Calculated properties

Ca4BiTe2Br (Cccm, orthorhombic)
functional: WC
remark: doubtful
mean electron effective mass: 0.26 electron masses